First-principles data

When B7P2AsSb4 (R3m) is calculated with r2SCAN, the density is 5.300 g/cm³, the mean distance to the nearest neighbour is 2.099 Å, the lattice constant a is 3.538 Å, the lattice constant c is 60.66 Å and the mean distance from the B site to its 4 nearest neighbours is 2.168 Å.

We ran r2SCAN on TaCr2InB4 (Pmmm) and found that its density is 9.023 g/cm³, its mean distance to the nearest neighbour is 2.026 Å, its lattice constant a is 3.012 Å, its lattice constant b is 3.079 Å, its lattice constant c is 8.791 Å and its mean distance from the Ta site to its 12 nearest neighbours is 2.380 Å.

We ran HSE06 on Cd3HgTe4 (Pmm2) and found that its density is 6.156 g/cm³ and its mean distance to the nearest neighbour is 2.841 Å.

We ran PBEsol on WNi7 (P-6m2) and found that its density is 11.27 g/cm³, its mean distance to the nearest neighbour is 2.473 Å, its lattice constant a is 4.996 Å, its lattice constant c is 4.054 Å and its mean distance from the W site to its 12 nearest neighbours is 2.500 Å.

When C16H30Si2 (P-1) (at 0.5 GPa) is calculated with r2SCAN+D3(BJ), the density is 1.133 g/cm³, the mean distance to the nearest neighbour is 1.150 Å, the shortest distance from Si to its first shell of neighbours is 1.868 Å and the longest distance from Si to its first shell of neighbours is 1.886 Å.

When CuTe (P42/mnm) is calculated with r2SCAN, the density is 6.303 g/cm³, the mean distance to the nearest neighbour is 2.535 Å, the lattice constant a is 6.854 Å, the lattice constant c is 4.287 Å and the mean distance from the Cu site to its 4 nearest neighbours is 2.537 Å. In the lab, CuTe (vulcanite, Pmmn) shows a density of 7.1 g/cm³ (calculated from unit cell, X-ray).

We ran r2SCAN on HfPdGa (P-62m) and found that its density is 11.50 g/cm³, its mean distance to the nearest neighbour is 2.670 Å, its lattice constant a is 7.168 Å, its lattice constant c is 3.453 Å and its mean distance from the Pd site to its 9 nearest neighbours is 2.722 Å.

We ran r2SCAN+rVV10 on Ta4MoTe10 (R3m) and found that its density is 8.616 g/cm³, its mean distance to the nearest neighbour is 2.779 Å, its lattice constant a is 3.661 Å, its lattice constant c is 104.4 Å and its mean distance from the Te site to its 3 nearest neighbours is 2.780 Å.

We ran PBEsol on Pb2HgSe2Te (Cm) and found that its density is 8.507 g/cm³, its mean distance to the nearest neighbour is 2.816 Å, its lattice constant a is 18.09 Å, its lattice constant b is 4.421 Å, its lattice constant c is 4.511 Å and its β of the conventional cell is 103.0 °.

We ran PBEsol on LiPrS2 (R-3m) and found that its density is 4.236 g/cm³, its mean distance to the nearest neighbour is 2.742 Å, its lattice constant a is 3.986 Å, its lattice constant c is 18.11 Å and its mean distance from the Li site to its 6 nearest neighbours is 2.731 Å.

We ran PBEsol on Ti3P (I-4) and found that its density is 4.851 g/cm³, its mean distance to the nearest neighbour is 2.487 Å, its lattice constant a is 9.880 Å, its lattice constant c is 4.898 Å and its mean distance from the Ti site to its first shell of neighbours is 2.833 Å. In experiments on Ti3P (I-4), c = 5.017 Å (Fe3P type). In experiments on Ti3P (P42/n), the density is 4.64 g/cm³ (X-ray).

We ran r2SCAN on V15Ta (Cmmm) and found that its density is 7.197 g/cm³, its mean distance to the nearest neighbour is 2.568 Å, its lattice constant a is 6.018 Å, its lattice constant b is 8.505 Å, its lattice constant c is 8.521 Å and its mean distance from the Ta site to its 8 nearest neighbours is 2.650 Å.

We ran PBEsol on Co5CuIn6 (Cmmm) and found that its density is 9.764 g/cm³, its mean distance to the nearest neighbour is 2.661 Å, its lattice constant a is 4.376 Å, its lattice constant b is 13.15 Å, its lattice constant c is 6.187 Å and its mean distance from the In site to its 14 nearest neighbours is 2.859 Å.

When Au7Si2 (P-3m1) is calculated with PBEsol, the density is 15.81 g/cm³, the mean distance to the nearest neighbour is 2.628 Å, the lattice constant a is 4.539 Å, the lattice constant c is 8.444 Å and the mean distance from the Au site to its first shell of neighbours is 3.009 Å.

When Y6Al2CN (P4/mmm) is calculated with r2SCAN, the density is 4.526 g/cm³, the mean distance to the nearest neighbour is 2.604 Å, the lattice constant a is 4.828 Å, the lattice constant c is 9.656 Å and the mean distance from the Al site to its 12 nearest neighbours is 3.414 Å.

When TaPd6Ni2 (C2/m) is calculated with r2SCAN, the density is 12.16 g/cm³, the mean distance to the nearest neighbour is 2.660 Å, the lattice constant a is 8.611 Å, the lattice constant b is 3.856 Å, the lattice constant c is 8.116 Å and the β of the conventional cell is 108.3 °.

When HfZr3Si8 (Pm) is calculated with r2SCAN, the density is 5.640 g/cm³ and the mean distance to the nearest neighbour is 2.566 Å.

We ran HSE06 on Na2LaYS4 (P2/m) and found that its density is 3.466 g/cm³, its mean distance to the nearest neighbour is 2.824 Å, its lattice constant a is 7.053 Å, its lattice constant b is 4.089 Å, its lattice constant c is 7.088 Å and its β of the conventional cell is 109.6 °.

When La3Mn2O7 (I4/mmm) is calculated with r2SCAN, the density is 6.685 g/cm³, the mean distance to the nearest neighbour is 2.142 Å, the lattice constant a is 3.896 Å, the lattice constant c is 20.90 Å and the mean distance from the Mn site to its 6 nearest neighbours is 2.022 Å.

When TiMoMn4 (F-43m) (+0.8% biaxial strain in the (001) plane) is calculated with r2SCAN, the density is 8.173 g/cm³, the mean distance to the nearest neighbour is 2.459 Å, the shortest distance from Mo to its first shell of neighbours is 2.742 Å, the longest distance from Mo to its first shell of neighbours is 2.884 Å and the strain normal to the (001) plane is -1.131 %.

When PdFe8Pt (Cmmm) is calculated with PBEsol, the density is 10.27 g/cm³, the mean distance to the nearest neighbour is 2.420 Å, the lattice constant a is 4.133 Å, the lattice constant b is 19.81 Å, the lattice constant c is 2.956 Å and the mean distance from the Pd site to its 8 nearest neighbours is 2.564 Å.

When Cr2Ru3Ga (P4/mmm) is calculated with PBEsol, the density is 10.24 g/cm³, the mean distance to the nearest neighbour is 2.539 Å, the lattice constant a is 2.920 Å, the lattice constant c is 9.068 Å and the mean distance from the Ga site to its 14 nearest neighbours is 2.743 Å.

When AgCd2AlSe4 (Cm) is calculated with HSE06, the density is 5.197 g/cm³, the mean distance to the nearest neighbour is 2.501 Å, the lattice constant a is 15.46 Å, the lattice constant b is 4.183 Å, the lattice constant c is 7.439 Å and the β of the conventional cell is 116.2 °.

When Hf3ZrO8 (Cc) is calculated with HSE06, the density is 10.66 g/cm³, the mean distance to the nearest neighbour is 2.125 Å, the lattice constant a is 6.614 Å, the lattice constant b is 11.03 Å, the lattice constant c is 7.243 Å and the β of the conventional cell is 117.2 °.